{"compound": "uncoated wurtzite-phase ZnO (10-10)", "system": "ordered monolayer of the carboxylic acid C3H6O2 (R-COOH → RCOO* + H*, R = ethyl, H* on a surface anion), Γ = 3.98 molecules nm⁻², 2/cell", "method": "rev-vdW-DF2", "average number of bonds formed with the substrate [per molecule]": 1.5, "mean bonding distance between oxygen in the molecule and zinc in the surface [angstrom]": 1.98}
{"compound": "pristine AlN(10-10)", "system": "ordered monolayer of the thiol C6HF5S (R-SH → RS* + H*, R = pentafluorophenyl, H* on a surface anion), Γ = 3.24 molecules nm⁻², 2/cell", "method": "rev-vdW-DF2", "average number of bonds formed with the substrate [per molecule]": 2, "mean bonding distance between fluorine in the molecule and aluminum in the surface [angstrom]": 1.98, "mean bonding distance between sulfur in the molecule and aluminum in the surface [angstrom]": 2.34}